DFT results

formula, case, theory, remark, theoretical change in the band gap on doping (between the host-like band edges) [eV]
"3C-SiC:P (F-43m, 1.56% of C sites, [P] = 7.6×10²⁰ cm⁻³)", "neutral dopants on a regular lattice, r2SCAN cell of the dopant-free crystal, SOC off", HSE06 on r²SCAN geometries, this method missed its lab check, -0.084
heavily Sb-doped In2O3 (Ia-3) with 3.12% substitution on the In sublattice (9.5×10²⁰ cm⁻³), "charge-neutral periodic doping, site bonded to 6 oxygen atoms, cell fixed to the undoped r2SCAN lattice, dopant site symmetry -3, no spin-orbit interaction", HSE06 on r²SCAN geometries, "this method missed its lab check; another form is close in energy, and other methods may prefer it; its carriers just fill a band of the ordered array, and might be free in a random alloy", -0.347
ZnO (P63mc) with Ca on 6.25% of the Zn sites (2.6×10²¹ cm⁻³), "periodic array of neutral dopants, at the undoped r2SCAN lattice, no spin-orbit coupling", LAK on r²SCAN geometries, the same calculation in HSE06 missed its lab check, 0.164
heavily Sn-doped In2O3 (Ia-3) with 3.12% substitution on the In sublattice (9.5×10²⁰ cm⁻³), "charge-neutral periodic doping, site bonded to 6 oxygen atoms, cell fixed to the undoped r2SCAN lattice, dopant site symmetry -3, no spin-orbit interaction", r²SCAN, "the same calculation in HSE06 missed its lab check; another form is close in energy, and other methods may prefer it", -0.053
InGaZnO4 (R3m) with Sn on 11.1% of the Ga sites (1.4×10²¹ cm⁻³), "crystal with Ga and Zn in separate layers, periodic array of neutral dopants, at the undoped r2SCAN lattice, no spin-orbit coupling", r²SCAN, the same calculation in HSE06 missed its lab check, -0.147
GaN (P63mc) with Si on 2.08% of the Ga sites (9.2×10²⁰ cm⁻³), "periodic array of neutral dopants, at the undoped r2SCAN lattice, no spin-orbit coupling", LAK on r²SCAN geometries, the same calculation in HSE06 missed its lab check, -0.008
monoclinic β-Ga2O3 (C2/m) with 4.17% of the Ga atoms replaced by Nb (1.6×10²¹ cm⁻³), "neutral dopant in a periodic supercell, site coordinated by 6 O, undoped r2SCAN lattice parameters, Cs site symmetry, without SOC", r²SCAN, "the same calculation in HSE06 missed its lab check; dopant states pin the Fermi level, so the carrier count is an estimate", 0.135
heavily Ta-doped In2O3 (Ia-3) with 3.12% substitution on the In sublattice (9.5×10²⁰ cm⁻³), "charge-neutral periodic doping, site bonded to 6 oxygen atoms, cell fixed to the undoped r2SCAN lattice, dopant site symmetry 2, no spin-orbit interaction", LAK on r²SCAN geometries, "the same calculation in HSE06 missed its lab check; another form is close in energy, and other methods may prefer it", 0.068
In2O3 (Ia-3) doped on In sites at an atomic ratio Tl/(Tl + In) = 6.25% (1.9×10²¹ cm⁻³), "charge-neutral periodic doping, site bonded to 6 oxygen atoms, cell fixed to the undoped r2SCAN lattice, dopant site symmetry 2, no spin-orbit interaction", r²SCAN, "the same calculation in HSE06 missed its lab check; another form is close in energy, and other methods may prefer it; other states lie between the host-like edges", -0.145
Te-doped 3C-SiC (F-43m) with 6.25% of the C sites substituted (3.0×10²¹ cm⁻³), "neutral dopants on a regular lattice, r2SCAN cell of the dopant-free crystal, SOC off", r²SCAN, the same calculation in HSE06 missed its lab check, -0.567
GaN (P63mc) with Mg on 1.39% of the Ga sites (6.1×10²⁰ cm⁻³), "periodic array of neutral dopants, at the undoped r2SCAN lattice, no spin-orbit coupling", TASK on r²SCAN geometries, the same calculation in HSE06 missed its lab check, 0.008
As-doped 3C-SiC (F-43m) with 6.25% of the Si sites substituted (3.0×10²¹ cm⁻³), "neutral dopants on a regular lattice, r2SCAN cell of the dopant-free crystal, SOC off", HSE06 on r²SCAN geometries, this method missed its lab check, -0.074
"SiGe:Ga (F-43m, N_Ga = 7.3×10²⁰ cm⁻³, 3.12% of Si sites)", "ordered alloy, periodically repeated neutral dopants, lattice constants fixed at the undoped r2SCAN values, no SOC", r²SCAN, the same calculation in HSE06 missed its lab check, -0.054
4H-SiC (P63mc) with Sn on 0.781% of the C sites (3.8×10²⁰ cm⁻³), "periodic array of neutral dopants, site beside 4 Si (hexagonal), at the undoped r2SCAN lattice, site symmetry 3m, no spin-orbit coupling", LAK on r²SCAN geometries, "the same calculation in HSE06 missed its lab check; another form is close in energy, and other methods may prefer it; other states lie between the host-like edges", 0.034
"GaAs:Se (F-43m, N_Se = 8.1×10²⁰ cm⁻³, 3.7% of As sites)", "neutral dopants on a regular lattice, r2SCAN cell of the dopant-free crystal, SOC off", r²SCAN, the same calculation in HSE06 missed its lab check, -0.059
InAs (F-43m) with C on 1.56% of the As sites (2.8×10²⁰ cm⁻³), "periodic array of neutral dopants, at the undoped r2SCAN+rVV10 lattice, no spin-orbit coupling", r²SCAN, the same calculation in HSE06 missed its lab check, -0.043
Si3Ge (P-4m2) with a substitutional Sb concentration of 7.5×10²⁰/cm³ (2.08% of Si lattice sites), "ordered alloy, periodic array of neutral dopants, site beside 2 Si and 2 Ge, at the undoped r2SCAN lattice, site symmetry mm2, no spin-orbit coupling", TASK on r²SCAN geometries, "the same calculation in HSE06 missed its lab check; another form is close in energy, and other methods may prefer it", -0.031
bulk ZnO (P63mc) in which yttrium occupies 2.78% of the zinc positions (impurity density 1.2×10²¹ cm⁻³), "neutral dopants on a regular lattice, r2SCAN cell of the dopant-free crystal, SOC off", TASK on r²SCAN geometries, the same calculation in HSE06 missed its lab check, -0.004
bulk GaN (P63mc) in which silicon occupies 6.25% of the gallium positions (impurity density 2.7×10²¹ cm⁻³), "neutral dopants on a regular lattice, r2SCAN cell of the dopant-free crystal, SOC off", TASK on r²SCAN geometries, the same calculation in HSE06 missed its lab check, -0.127
"GaAs:Te (F-43m, N_Te = 6.9×10²⁰ cm⁻³, 3.12% of As sites)", "neutral dopants on a regular lattice, r2SCAN cell of the dopant-free crystal, SOC off", HSE06 on r²SCAN geometries, this method missed its lab check, 0.017
"Se-doped InAs (F-43m, 6.25% of As sites substituted, 1.1×10²¹ cm⁻³)", "neutral dopants in a periodic supercell, lattice constants fixed at the undoped r2SCAN+rVV10 values, without SOC", HSE06 on r²SCAN geometries, this method missed its lab check, -0.049
"InAs:Cd (F-43m, N_Cd = 6.6×10²⁰ cm⁻³, 3.7% of In sites)", "neutral dopants in a periodic supercell, lattice constants fixed at the undoped r2SCAN+rVV10 values, without SOC", TASK on r²SCAN geometries, the same calculation in HSE06 missed its lab check, -0.014
"Al-doped GaAs (F-43m, 6.25% of Ga sites substituted, 1.4×10²¹ cm⁻³)", "neutral dopants on a regular lattice, r2SCAN cell of the dopant-free crystal, SOC off", LAK on r²SCAN geometries, the same calculation in HSE06 missed its lab check, 0.093
"Ge-substituted InGaZnO4 (R3m, 11.1% of the Ga sublattice, 1.4×10²¹ cm⁻³)", "gallium and zinc occupying different crystal layers, neutral dopant superlattice, r2SCAN cell parameters of the undoped host, SOC excluded", r²SCAN, the same calculation in HSE06 missed its lab check, -0.080